Computed values

rev-vdW-DF2 gives InAsTe3 (space group P21/m) an E_f of -0.12 eV atom⁻¹.
r2SCAN meta-GGA gives TaMo4 (space group I4/mmm) an E_f of -0.12 eV atom⁻¹.
r2SCAN+rVV10 gives the (20-3) surface of Sc2OI3 (space group C2/m) an E_surf of 0.15 J/m^2.
r2SCAN meta-GGA gives CuMnVO4 (space group Cmcm) a band strength A of the most intense infrared absorption of 1374 km/mol per formula unit, a volume-normalized sum of all IR mode intensities of 62.06 km/mol per Å³, a strength of the most intense infrared absorption line normalised to the summed strength of all lines of 28 % and a highest Γ-point phonon frequency without LO–TO splitting of 810 cm-1.
HSE06 hybrid DFT gives Th3OsTe2 (space group C2/m) a calculated band gap of 0.00 eV.
r2SCAN meta-GGA gives Mn2CrO6 (space group P-31m) an E_f of -2.01 eV atom⁻¹.
r2SCAN meta-GGA gives TmNi6Si4 (space group P-6m2) (remark: 4f levels left out) a calculated band gap of 0.00 eV.
r2SCAN meta-GGA predicts that LaRhP (space group I41md) has an E_f of -1.39 eV atom⁻¹.
r2SCAN+D4 predicts that SiSb (20-1) (space group C2/m) has an E_surf of 0.12 J/m^2.
r2SCAN+DMFT on the frontier bands at 600 K with U = 3.1 eV and J = 0.48 eV, paramagnetic gives α-Sr2VO4 (u: 3.1, j: 0.48, bands: r2scan, kelvin: 600) a persistent local magnetic moment along one axis in the paramagnetic state (frontier-band DMFT) of 0.6 μB.
r2SCANh predicts that Bi4Ge3O12 (space group I-43d) has a static relative permittivity of 14.7. In experiments on it, the static permittivity is 16 (cubic, single crystal, unclamped).
Boltzmann equation in the hybrid HSE06 gives Tm2PtN2 (space group I4/mmm) an off-diagonal share of the lattice thermal conductivity at 300 K in an HSE06 BTE calculation of 0.98 % and a mean relative phonon linewidth at 300 K (BTE, HSE06) of 1.11 %.
r2SCAN meta-GGA predicts that apatite Ca5(PO4)3F has a conduction-band density of states effective mass of 0.54 m₀, a hole DOS mass of 11.93 m₀, a smallest vertical gap to the next band up among states near the conduction band edge of 0.54 eV, a lightest principal electron mass of 0.54 m₀, a heaviest principal electron mass of 0.56 m₀ and an energy of the lowest opposite-spin conduction state above the conduction band minimum of 0.00 eV.
r2SCAN meta-GGA gives Mg2GaSbN4 (010) (space group Pc) an ionisation energy of 5.32 eV.
Boltzmann equation in r2SCAN+rVV10 predicts that TlGe3SbTe5 (space group R3m) has a coherence fraction κ_C/(κ_P + κ_C) at 300 K in vdW-corrected r2SCAN of 28.8 %, a ratio of maximum to minimum directional lattice thermal conductivity at 300 K from the Boltzmann transport equation with the r2SCAN functional of 2.00, a lowest principal lattice thermal conductivity at 300 K from the phonon Boltzmann equation with r2SCAN force constants of 0.53 W m⁻¹ K⁻¹, a mean phonon Γ/ω (r2SCAN+vdW, 300 K) of 3.8 % and a mean κ_lat at T = 300 K obtained by solving the phonon Boltzmann equation with r2SCAN force constants of 0.88 W m⁻¹ K⁻¹.
r2SCAN+rVV10 gives BaGe2P2 (space group P42mc) a theoretical density of 4.63 g/cc, a ΔE vs. competing phases of -21 meV/atom and a cohesive energy (E_coh) of 4.13 eV atom⁻¹. In the lab, BaGe2P2 (P42mc) shows a density of 4.6 g/cm³ (single crystal, measured density).